Computed values

[r2SCAN+SOC] UCa2K2S6 [C2/m]: valence spin splitting = 0.00 meV, valence spin splitting coefficient α = 0.00 eV Å, conduction spin splitting = 0.00 meV, conduction spin splitting coefficient α = 0.00 eV Å